Calculated properties

When the dissociation of adsorbed CH$_{2}$C(O)CHC(CH$_{2}$)O into adsorbed CH$_{2}$C(O)CHC(CH)O and H on Rh(211) is calculated with r2SCAN+rVV10//rev-vdW-DF2 (remark: the same calculation in rev-vdW-DF2 missed its lab check; the slab's lower magnetic state isn't used), the activation barrier relative to the adsorbed reactant is 0.55 eV. When the reaction CCHCHCHCHCC* → CCHCHCCHCC* + H* on Mo(110) is calculated with r2SCAN+rVV10//rev-vdW-DF2 (remark: the same calculation in rev-vdW-DF2 missed its lab check), the activation barrier relative to the adsorbed reactant is 0.61 eV. When the reaction AlH(N(CH3)2)2* → Al(N(CH3)2)2* + H* on Al-terminated Al3Ti(110) is calculated with rev-vdW-DF2 (remark: this method missed its lab check), the activation barrier relative to the adsorbed reactant is 0.46 eV and the energy of the activated complex relative to the reactant in the gas phase is -2.35 eV. We ran r2SCAN+rVV10//rev-vdW-DF2 on cyclo[C(CH$_{2}$)CHCHCHCH]* + * → cyclo[C(CH)CHCHCHCH]* + H* over Ir(211) (remark: the same calculation in rev-vdW-DF2 missed its lab check) and found that its activation barrier relative to the adsorbed reactant is 0.83 eV and its energy of the activated complex relative to the reactant in the gas phase is -3.76 eV. When the reaction CH3CH2C* → CH3CHC* + H* on Ru(10-15) is calculated with RPBE//rev-vdW-DF2, the activation barrier relative to the adsorbed reactant is 0.29 eV. When the elementary step CH$_{3}$C(CH$_{3}$)O* + * → CH$_{3}$CCH$_{3}$* + O* on C54-TiSi$_{2}$(111) with Si termination is calculated with RPBE//rev-vdW-DF2, the activation barrier relative to the adsorbed reactant is 0.60 eV and the energy of the activated complex relative to the reactant in the gas phase is 0.49 eV. We ran rev-vdW-DF2 on dissociation of adsorbed CH$_{2}$CH into CH$_{2}$C* and H* on Si-terminated CoSi$_{2}$(111) (remark: this method missed its lab check) and found that its activation barrier relative to the adsorbed reactant is 1.20 eV. We ran RPBE//rev-vdW-DF2 on the reaction SiFN(CH3)2* → N(CH3)2* + SiF* on Co/Si-terminated CoSi(100) and found that its activation barrier relative to the adsorbed reactant is 0.93 eV.